Computed values

r2SCAN+rVV10 run on triclinic Fe2RuPdP4 (iron ruthenium palladium phosphide) (P-1) finished: formation energy = -0.5 eV/atom
r2SCAN+rVV10 run on monoclinic RhZrTe4 (rhodium zirconium telluride) (P2/m) finished: formation energy = -0.7 eV/atom
r2SCAN meta-GGA run on hexagonal Sc2BiTe (scandium bismuth telluride) (P63/mmc) finished: formation energy = -1.1 eV/atom
r2SCAN meta-GGA run on orthorhombic TaNb5WBi intermetallic (Pmm2) finished: formation energy = 0.0 eV/atom
r2SCAN meta-GGA run on BeFeS2 (R3m) finished: formation energy = -0.8 eV/atom
r2SCAN meta-GGA run on orthorhombic BaPtS3 (barium platinum sulfide) (Pnma) finished: formation energy = -1.2 eV/atom
r2SCAN meta-GGA run on tetragonal GaCuSi2N4 (I-4) finished: formation energy = -0.8 eV/atom
r2SCAN+U run on monoclinic Au2ZrTiO5 (gold zirconium titanium oxide) (Cm) finished: formation energy = -2.3 eV/atom
r2SCAN meta-GGA run on YNi2C2 (Pm) finished: formation energy = -0.3 eV/atom
r2SCAN+rVV10 run on orthorhombic Rh2ZnSiS6 (Imma) finished: formation energy = -0.8 eV/atom
r2SCAN meta-GGA run on monoclinic TaSiN3 (C2/c) finished: formation energy = -1.1 eV/atom
r2SCAN+U run on Cu3NiO6 (P21/c) finished: formation energy = -0.7 eV/atom
r2SCAN meta-GGA run on triclinic BaLaCuF7 (barium lanthanum copper fluoride) (P-1) finished: formation energy = -3.6 eV/atom
r2SCAN+U run on tetragonal Ba2BiCoO5 (barium bismuth cobalt oxide) (I4/mmm) finished: formation energy = -2.0 eV/atom
r2SCAN meta-GGA run on trigonal Zr9C (zirconium carbide) (P-3m1) finished: formation energy = -0.1 eV/atom
r2SCAN meta-GGA run on orthorhombic Os3ReO8 (osmium rhenium oxide) (Immm) finished: formation energy = -1.2 eV/atom
r2SCAN meta-GGA run on tetragonal LuTaRu4Sn2 intermetallic (P4/mmm) finished: formation energy = -0.5 eV/atom
r2SCAN+rVV10 run on rhombohedral CuPtMo2S6 (copper platinum molybdenum sulfide) (R-3m) finished: formation energy = -0.5 eV/atom
r2SCAN+rVV10 run on monoclinic Ni2Au2Se5 (nickel gold selenide) (Pm) finished: formation energy = -0.1 eV/atom
r2SCAN meta-GGA run on rhombohedral SrZrB2O6 (R-3) finished: formation energy = -3.2 eV/atom
r2SCAN meta-GGA run on cubic Na2LiMnH6 (sodium lithium manganese hydride) (Fm-3m) finished: formation energy = -0.2 eV/atom
r2SCAN meta-GGA run on trigonal aluminum orthoborate (AlBO3) (P-3m1) finished: formation energy = -2.7 eV/atom
r2SCAN meta-GGA run on tetragonal Pt4Ge (platinum germanide) (I4/mmm) finished: formation energy = -0.3 eV/atom
r2SCAN meta-GGA run on GaTc3O12 (R3), no spin finished: formation energy = -1.4 eV/atom